First-principles data

amorphous In-Ga-Zn oxide (In:Ga:Zn = 1:4:1), O atom (bonded to 3 Ga; 3.11 Å from the defect) at interstitial H (charge +1; as a hydroxyl; nearest metals Ga at 2.2 Å, Zn at 2.4 Å, Ga at 2.7 Å, In at 2.8 Å and In at 2.9 Å) by DFT (r2SCAN) (remark: such values missed their lab check; a learned potential made the glass) → ¹⁷O quadrupolar coupling constant C_Q 5.94 MHz, electric field gradient asymmetry parameter 0.23